Simulation summary

neutral Co atom interacting with a neutral Rh atom in vacuum, most stable electronic state found, E = 0 for the dissociated atoms | scalar-relativistic LDA (remark: not checked against measurements) | interaction energy (0.7 Å apart): 542.4 eV | interaction energy (0.8 Å apart): 306.0 eV | interaction energy (0.9 Å apart): 178.8 eV | interaction energy (1 Å apart): 105.8 eV | interaction energy (1.1 Å apart): 62.11 eV | interaction energy (1.2 Å apart): 35.48 eV
neutral Ar atom interacting with a neutral Ru atom in vacuum, most stable electronic state found, E = 0 for the dissociated atoms | scalar-relativistic Hartree-Fock (remark: not checked against measurements) | interaction energy (3.25 Å apart): 0.153 eV
neutral V atom interacting with a neutral Zn atom in vacuum, most stable electronic state found, E = 0 for the dissociated atoms | scalar-relativistic CCSD(T) (remark: not checked against measurements) | interaction energy (0.25 Å apart): 7528.0 eV | interaction energy (0.3 Å apart): 4863.6 eV | interaction energy (0.35 Å apart): 3321.8 eV | interaction energy (0.4 Å apart): 2370.2 eV | interaction energy (0.45 Å apart): 1662.2 eV | interaction energy (0.5 Å apart): 1167.8 eV
neutral Kr atom interacting with a neutral Sr atom in vacuum, most stable electronic state found, E = 0 for the dissociated atoms | scalar-relativistic LDA (remark: not checked against measurements) | interaction energy (2.2 Å apart): 2.972 eV | interaction energy (2.4 Å apart): 1.453 eV | interaction energy (2.6 Å apart): 0.719 eV | interaction energy (2.8 Å apart): 0.364 eV | interaction energy (3 Å apart): 0.183 eV | interaction energy (3.25 Å apart): 0.067 eV
neutral Na atom interacting with a neutral As atom in vacuum, most stable electronic state found, E = 0 for the dissociated atoms | scalar-relativistic CCSD(T) (remark: not checked against measurements) | interaction energy (0.2 Å apart): 6958.9 eV | interaction energy (0.25 Å apart): 4422.4 eV | interaction energy (0.3 Å apart): 2898.7 eV | interaction energy (0.35 Å apart): 1966.5 eV | interaction energy (0.4 Å apart): 1375.4 eV | interaction energy (0.45 Å apart): 990.5 eV
an isolated pair of neutral Mg and Ir atoms, lowest electronic state found, relative to the separate atoms | scalar-relativistic r²SCAN (remark: not checked against measurements) | interaction energy (0.25 Å apart): 8735.7 eV | interaction energy (0.3 Å apart): 5570.9 eV | interaction energy (0.35 Å apart): 3736.5 eV | interaction energy (0.4 Å apart): 2606.7 eV | interaction energy (0.45 Å apart): 1862.7 eV | interaction energy (0.5 Å apart): 1350.2 eV
neutral V atom interacting with a neutral Au atom in vacuum, most stable electronic state found, E = 0 for the dissociated atoms | scalar-relativistic LDA (remark: not checked against measurements) | interaction energy (2.2 Å apart): -3.145 eV
neutral Al atom interacting with a neutral Bi atom in vacuum, most stable electronic state found, E = 0 for the dissociated atoms | scalar-relativistic LDA (remark: not checked against measurements) | interaction energy (0.25 Å apart): 10095.5 eV | interaction energy (0.3 Å apart): 6496.6 eV | interaction energy (0.35 Å apart): 4396.0 eV | interaction energy (0.4 Å apart): 3078.3 eV | interaction energy (0.45 Å apart): 2202.5 eV | interaction energy (0.5 Å apart): 1606.7 eV
neutral Cs atom interacting with a neutral Tl atom in vacuum, most stable electronic state found, E = 0 for the dissociated atoms | scalar-relativistic MP2 (remark: not checked against measurements) | interaction energy (0.45 Å apart): 6563.9 eV | interaction energy (0.5 Å apart): 4777.4 eV | interaction energy (0.6 Å apart): 2680.2 eV | interaction energy (0.7 Å apart): 1563.4 eV | interaction energy (0.8 Å apart): 962.0 eV | interaction energy (0.9 Å apart): 607.0 eV
an isolated pair of neutral Be and C atoms, lowest electronic state found, relative to the separate atoms | scalar-relativistic ωB97M-V (remark: not checked against measurements) | interaction energy (0.25 Å apart): 425.5 eV | interaction energy (0.3 Å apart): 283.9 eV | interaction energy (0.35 Å apart): 196.0 eV | interaction energy (0.4 Å apart): 139.8 eV | interaction energy (0.45 Å apart): 102.8 eV | interaction energy (0.5 Å apart): 77.85 eV
an isolated pair of neutral Fe atoms, lowest electronic state found, relative to the separate atoms | scalar-relativistic MP2 (remark: not checked against measurements; less sure, as one determinant describes the pair poorly; far from CCSD(T), as second order isn't enough) | interaction energy (1.6 Å apart): -9.652 eV
neutral B atom interacting with a neutral Ir atom in vacuum, most stable electronic state found, E = 0 for the dissociated atoms | scalar-relativistic Hartree-Fock (remark: not checked against measurements; lacks spin-orbit coupling, which matters here) | interaction energy (1.3 Å apart): 5.452 eV | interaction energy (1.4 Å apart): 1.741 eV | interaction energy (1.5 Å apart): -0.418 eV
neutral Rb atom interacting with a neutral I atom in vacuum, most stable electronic state found, E = 0 for the dissociated atoms | scalar-relativistic LDA (remark: not checked against measurements) | interaction energy (1.3 Å apart): 83.84 eV | interaction energy (1.4 Å apart): 58.69 eV | interaction energy (1.5 Å apart): 41.29 eV | interaction energy (1.6 Å apart): 29.33 eV | interaction energy (1.8 Å apart): 14.48 eV | interaction energy (2 Å apart): 5.993 eV
neutral Rb atom interacting with a neutral Sr atom in vacuum, most stable electronic state found, E = 0 for the dissociated atoms | scalar-relativistic CCSD(T) (remark: not checked against measurements) | interaction energy (0.9 Å apart): 301.7 eV | interaction energy (1 Å apart): 206.6 eV | interaction energy (1.1 Å apart): 144.2 eV | interaction energy (1.2 Å apart): 102.3 eV | interaction energy (1.3 Å apart): 73.24 eV | interaction energy (1.4 Å apart): 52.64 eV
an isolated pair of neutral Na and Cd atoms, lowest electronic state found, relative to the separate atoms | scalar-relativistic PBE0 (remark: not checked against measurements) | interaction energy (0.5 Å apart): 1033.1 eV | interaction energy (0.6 Å apart): 585.9 eV | interaction energy (0.7 Å apart): 353.3 eV | interaction energy (0.8 Å apart): 224.3 eV | interaction energy (0.9 Å apart): 146.9 eV | interaction energy (1 Å apart): 95.99 eV
an isolated pair of neutral Ne and Pt atoms, lowest electronic state found, relative to the separate atoms | scalar-relativistic Hartree-Fock (remark: not checked against measurements) | interaction energy (0.25 Å apart): 7476.0 eV | interaction energy (0.3 Å apart): 4779.3 eV | interaction energy (0.35 Å apart): 3198.8 eV | interaction energy (0.4 Å apart): 2230.2 eV | interaction energy (0.45 Å apart): 1598.9 eV | interaction energy (0.5 Å apart): 1163.4 eV
neutral Sc atom interacting with a neutral Hf atom in vacuum, most stable electronic state found, E = 0 for the dissociated atoms | scalar-relativistic ωB97M-V (remark: not checked against measurements; lacks spin-orbit coupling, which matters here) | interaction energy (1 Å apart): 136.4 eV | interaction energy (1.1 Å apart): 86.74 eV | interaction energy (1.2 Å apart): 56.07 eV | interaction energy (1.3 Å apart): 36.10 eV | interaction energy (1.4 Å apart): 23.10 eV | interaction energy (1.5 Å apart): 14.43 eV
an isolated pair of neutral O and Zr atoms, lowest electronic state found, relative to the separate atoms | scalar-relativistic ωB97M-V (remark: not checked against measurements) | interaction energy (0.45 Å apart): 897.9 eV | interaction energy (0.5 Å apart): 668.7 eV | interaction energy (0.6 Å apart): 383.8 eV | interaction energy (0.7 Å apart): 218.5 eV | interaction energy (0.8 Å apart): 122.3 eV | interaction energy (0.9 Å apart): 67.44 eV
neutral Ne atom interacting with a neutral Lu atom in vacuum, most stable electronic state found, E = 0 for the dissociated atoms | scalar-relativistic ωB97M-V (remark: not checked against measurements) | interaction energy (2 Å apart): 1.271 eV | interaction energy (2.2 Å apart): 0.708 eV | interaction energy (2.4 Å apart): 0.412 eV | interaction energy (2.6 Å apart): 0.246 eV | interaction energy (2.8 Å apart): 0.147 eV | interaction energy (3 Å apart): 0.085 eV
neutral Rh atom interacting with a neutral Hf atom in vacuum, most stable electronic state found, E = 0 for the dissociated atoms | scalar-relativistic r²SCAN (remark: not checked against measurements) | interaction energy (0.8 Å apart): 620.0 eV | interaction energy (0.9 Å apart): 361.7 eV | interaction energy (1 Å apart): 213.5 eV
neutral Ga atom interacting with a neutral Se atom in vacuum, most stable electronic state found, E = 0 for the dissociated atoms | scalar-relativistic LDA (remark: not checked against measurements) | interaction energy (1.2 Å apart): 40.43 eV | interaction energy (1.3 Å apart): 24.44 eV | interaction energy (1.4 Å apart): 13.94 eV | interaction energy (1.5 Å apart): 7.005 eV | interaction energy (1.6 Å apart): 2.459 eV | interaction energy (1.8 Å apart): -2.285 eV
neutral B atom interacting with a neutral Sc atom in vacuum, most stable electronic state found, E = 0 for the dissociated atoms | scalar-relativistic ωB97M-V (remark: not checked against measurements) | interaction energy (0.1 Å apart): 7851.7 eV | interaction energy (0.125 Å apart): 5527.4 eV | interaction energy (0.15 Å apart): 4095.1 eV | interaction energy (0.2 Å apart): 2452.3 eV | interaction energy (0.25 Å apart): 1560.1 eV | interaction energy (0.3 Å apart): 1035.1 eV
neutral Rb atom interacting with a neutral Re atom in vacuum, most stable electronic state found, E = 0 for the dissociated atoms | scalar-relativistic LDA (remark: not checked against measurements) | interaction energy (0.8 Å apart): 578.0 eV | interaction energy (0.9 Å apart): 357.6 eV | interaction energy (1 Å apart): 224.3 eV
neutral Se atom interacting with a neutral Hg atom in vacuum, most stable electronic state found, E = 0 for the dissociated atoms | scalar-relativistic MP2 (remark: not checked against measurements) | interaction energy (0.5 Å apart): 3239.6 eV | interaction energy (0.6 Å apart): 1717.6 eV | interaction energy (0.7 Å apart): 987.4 eV | interaction energy (0.8 Å apart): 597.5 eV | interaction energy (0.9 Å apart): 367.5 eV | interaction energy (1 Å apart): 227.1 eV
neutral Ti atom interacting with a neutral In atom in vacuum, most stable electronic state found, E = 0 for the dissociated atoms | scalar-relativistic MP2 (remark: not checked against measurements) | interaction energy (0.7 Å apart): 587.1 eV | interaction energy (0.8 Å apart): 354.9 eV | interaction energy (0.9 Å apart): 225.8 eV | interaction energy (1 Å apart): 148.9 eV | interaction energy (1.1 Å apart): 99.76 eV | interaction energy (1.2 Å apart): 67.22 eV
neutral Cr atom interacting with a neutral Se atom in vacuum, most stable electronic state found, E = 0 for the dissociated atoms | scalar-relativistic Hartree-Fock (remark: not checked against measurements) | interaction energy (0.25 Å apart): 8650.8 eV | interaction energy (0.3 Å apart): 5646.6 eV | interaction energy (0.35 Å apart): 3909.5 eV | interaction energy (0.4 Å apart): 2666.3 eV | interaction energy (0.45 Å apart): 1855.0 eV | interaction energy (0.5 Å apart): 1332.0 eV
an isolated pair of neutral Co and Pb atoms, lowest electronic state found, relative to the separate atoms | scalar-relativistic ωB97M-V (remark: not checked against measurements; lacks spin-orbit coupling, which matters here) | interaction energy (1.6 Å apart): 13.69 eV | interaction energy (1.8 Å apart): 4.539 eV | interaction energy (2 Å apart): 0.729 eV | interaction energy (2.2 Å apart): -0.734 eV
an isolated pair of neutral Ca and Rb atoms, lowest electronic state found, relative to the separate atoms | scalar-relativistic PBE0 (remark: not checked against measurements) | interaction energy (1.2 Å apart): 69.77 eV | interaction energy (1.3 Å apart): 49.55 eV | interaction energy (1.4 Å apart): 35.73 eV | interaction energy (1.5 Å apart): 25.94 eV | interaction energy (1.6 Å apart): 18.98 eV | interaction energy (1.8 Å apart): 10.49 eV
neutral P atom interacting with a neutral Br atom in vacuum, most stable electronic state found, E = 0 for the dissociated atoms | scalar-relativistic r²SCAN (remark: not checked against measurements) | interaction energy (1.1 Å apart): 66.08 eV | interaction energy (1.2 Å apart): 42.68 eV | interaction energy (1.3 Å apart): 26.54 eV | interaction energy (1.4 Å apart): 15.66 eV | interaction energy (1.5 Å apart): 8.448 eV | interaction energy (1.6 Å apart): 3.755 eV
neutral Cr atom interacting with a neutral W atom in vacuum, most stable electronic state found, E = 0 for the dissociated atoms | scalar-relativistic LDA (remark: not checked against measurements) | interaction energy (0.3 Å apart): 9807.5 eV | interaction energy (0.35 Å apart): 6524.0 eV | interaction energy (0.4 Å apart): 4428.5 eV | interaction energy (0.45 Å apart): 3078.8 eV | interaction energy (0.5 Å apart): 2198.5 eV | interaction energy (0.6 Å apart): 1186.8 eV
neutral Mg atom interacting with a neutral Cd atom in vacuum, most stable electronic state found, E = 0 for the dissociated atoms | scalar-relativistic LDA (remark: not checked against measurements) | interaction energy (3 Å apart): -0.201 eV
isolated neutral Ca–Ca diatomic system, most stable electronic state found, E = 0 for the dissociated atoms | scalar-relativistic r²SCAN (remark: not checked against measurements) | interaction energy (0.5 Å apart): 882.8 eV | interaction energy (0.6 Å apart): 534.8 eV | interaction energy (0.7 Å apart): 335.6 eV | interaction energy (0.8 Å apart): 207.7 eV | interaction energy (0.9 Å apart): 132.2 eV | interaction energy (1 Å apart): 90.63 eV